Simulation summary

FeSi-type MnSi / r2SCAN / highest phonon frequency: 447 cm-1 / mean phonon frequency: 272 cm-1 / Debye temperature of the mean phonon frequency: 522 K / widest phonon gap: 54 cm-1 / zero point energy: 50.6 meV/atom / isochoric specific heat at 298 K: 0.516 J/(g K); vs experiment: Debye temperature 534 K (B20, polycrystal, calorimetric, low-temperature fit, 2-18 K, relaxation calorimetry)